DFT results

Calculations on RbLi2As (R-3m, No. 166) with LDA yield an electron effective mass of 0.15 m_e. With LDA (VWN), we obtain for Na2YScS4 (P-3m1, No. 164) an electron effective mass of 0.68 m_e. Calculations on Ba2TlVO6 (I4/m, No. 87) with HSE06 (remark: doubtful) yield an electron effective mass of 0.31 m_e. Calculations on Ca2PbSe3 (P-3m1, No. 164) with PBEsol yield an electron effective mass of 0.22 m_e. With r2SCAN, we obtain for GaAl3P3Sb (R3m) an electron effective mass of 0.24 m_e. Calculations on NaIn2I3 (Immm, No. 71) with LDA yield an electron effective mass of 0.32 m_e. With MS-B86bl, we obtain for CsHgInF6 (P312, No. 149) an electron effective mass of 0.88 m_e. Calculations on Zn4SiGeO8 (F-43m) with PBEsol yield an electron effective mass of 0.26 m_e. Calculations on Ga6NP4As (P3m1) with HSE06 (remark: doubtful: the gap is so narrow that the bands may be inverted) yield an electron effective mass of 0.10 m_e. With HSE06, we obtain for HfRuIrAl (F-43m, No. 216) (remark: doubtful) an electron effective mass of 0.23 m_e. With PBEsol, we obtain for Zn2AlBiO6 (R3, No. 146) an electron effective mass of 0.23 m_e. Calculations on CdZn2S3 (I-4m2) (+0.75% biaxial strain in the (001) plane) with LDA yield an electron effective mass of 0.14 m_e. Calculations on MgCd2As2 (P-3m1) with TASK (remark: doubtful) yield an electron effective mass of 0.10 m_e. With PBEsol+D3(BJ), we obtain for Al3As3Si3SeS2 (P31m) an electron effective mass of 0.40 m_e. With WC, we obtain for MgSnTe2 (P3m1) (remark: doubtful) an electron effective mass of 0.34 m_e. Calculations on Sc5AlN6 (P2/m, No. 10) with HSE06 yield an electron effective mass of 0.28 m_e. Calculations on ordered AuGaSe1.5Te0.5 (C2, No. 5) with SOGGA (remark: doubtful: the gap is so narrow that the bands may be inverted) yield an electron effective mass of 0.04 m_e. With AM05, we obtain for AuAlO2 (Pna2_1, No. 33) (remark: doubtful: it relaxed to a cell whose proportions differ from the given one's by over 8%) an electron effective mass of 0.82 m_e. Calculations on BiMoN3 (Pmc2_1, No. 26) with r²SCAN-L (remark: doubtful) yield an electron effective mass of 1.15 m_e. With PBEsol+D3, we obtain for AlPSiS (P3m1, No. 156) an electron effective mass of 0.51 m_e. Calculations on SnSb4Te7 (P-3m1) with r²SCAN+rVV10 (remark: doubtful: the gap is so narrow that the bands may be inverted) yield an electron effective mass of 0.14 m_e. With HSE06, we obtain for KIBr2 (P63/mmc) an electron effective mass of 0.67 m_e. Calculations on Sn2TeS6 (P-31m) with SCAN yield an electron effective mass of 0.59 m_e. Calculations on SrLaAgSe3 (C2/m, No. 12) with PBEsol+D3(BJ) yield an electron effective mass of 0.42 m_e.